[rev-vdW-DF2] CaF2-type CoSi2, substitutional rhenium on the silicon site, 1 in 16: density of states within about 0.4 eV of the Fermi level = 0.318 states/eV per atom
[HSE] In4GaNAs4 [I-4], neutral In-on-As antisite, 30-atom cell, from the pure elements (remark: doubtful: it includes the strain energy of another functional's geometry): formation energy = 2.8 eV
[GGA-PBEsol] Ba2CaWO6 [Fm-3m], (110) surface, 8.9 Å film: surface energy = 1.0 J/m²
[r2SCAN+D3(BJ)] WMo2S5Te [Cm], two-dimensional (2D) nanosheet, 2 layers: calculated smallest direct gap = 0.960 eV
[r2SCAN+D3(BJ)] 2H-NbS2, substitutional phosphorus on the sulfur site, 25% P: mean distance from the doped site to its 3 nearest neighbours = 2.352 Å, change in volume per atom = -1.352 %
[WC] Ta2NiAl3 [R-3m], substitutional silver on the nickel site, 1 in 4: density of states within about 0.4 eV of the Fermi level = 0.492 states/eV per atom
[r²SCAN] Ga3AlAs2Sb2 [C2], substitutional lead on the gallium site (site 2 of 2), 1 in 12 (remark: doubtful): substitution energy = 1.5 eV
[r²SCAN] HfZrNb2N4 [P-6m2], neutral Hf-on-Zr antisite, 32-atom cell: density of states within about 0.4 eV of the Fermi level = 0.360 states/eV per atom
[r²SCAN] Ca3CuN2O [P4/mmm]: lattice constant a = 3.491 Å, lattice constant c = 8.531 Å, density = 3.638 g/cm³, mean distance to the nearest neighbour = 2.121 Å, mean distance from O to its 6 nearest neighbours = 2.423 Å
[GGA-PBEsol] Fe3Al4 [C2/m]: density of states within about 0.4 eV of the Fermi level = 0.626 states/eV per atom, spin polarisation near the Fermi level = -31.86 %, largest spin moment on one atom = 1.934 μB
[DFT-LDA] Sn2HfSiO6 [R3], neutral hafnium monovacancy, 40-atom cell (remark: doubtful: the moment doesn't fit the electron count, so bands are partly filled on this k-mesh): net spin moment of the cell = 1.388 μB, largest spin moment on one atom = 0.107 μB
[r²SCAN] Si3C [Cmcm], neutral silicon monovacancy (next to 2 C), 32-atom cell: density of states within about 0.4 eV of the Fermi level = 0.201 states/eV per atom
[GGA-PBEsol] CoAlSi [P21/m] (remark: doubtful: the average over energy may be far from the value at the Fermi level itself, and can even change the other way): density of states within about 0.4 eV of the Fermi level = 0.457 states/eV per atom
[HSE] ZrRhAs [P-62m], (10-10) face, 11.5 Å film (remark: doubtful: it includes the strain energy of another functional's geometry): surface energy = 2.1 J/m²
[HSE12] CrIr2 [Cmcm], (001) face, 4.2 Å film: calculated band gap = 0.0 eV
[r2SCAN+rVV10] CoGe2 [Fm-3m]: density of states within about 0.4 eV of the Fermi level = 0.470 states/eV per atom
[DFT-LDA] Sc2SbTe [R3m], (11-20) surface, 6.0 Å film: work function = 4.1 eV
[r²SCAN] ZnAl2Se3Te [P1], neutral Zn-on-Se antisite (site 3 of 3), 35-atom cell, from the pure elements: formation energy = 3.8 eV
[r²SCAN] Lu4Sn3GeO14 [R-3m]: onset of strong absorption (10 per μm) = 5.206 eV, reflectance at 589 nm = 11.70 %, refractive index at 589 nm = 2.040, extinction coefficient at 589 nm = 0.000, refractive index at 193 nm = 2.495, extinction coefficient at 193 nm = 0.344
[r2SCAN+SOC] PdAg4Sn [C2/m], (010) face, 8.5 Å film (remark: doubtful: it includes the strain energy of another functional's geometry): surface energy = 0.9 J/m²
[rev-vdW-DF2] TiRh2 [Cmmm], (100) face, 7.6 Å film: work function = 4.7 eV
[DFT-LDA] CsLiHgTe2 [I-4m2], substitutional zinc on the lithium site, 1 in 5 (remark: doubtful: it includes the strain energy of another functional's geometry): substitution energy = 2.1 eV
[DFT-LDA] NbWMo2Si8 [I4/mmm], neutral Si vacancy (next to 1 Mo, 2 Nb, 5 Si and 2 W), 24-atom cell: density of states within about 0.4 eV of the Fermi level = 0.407 states/eV per atom
[GGA-PBEsol] Y5AgZn2 [Fmmm]: density of states within about 0.4 eV of the Fermi level = 1.146 states/eV per atom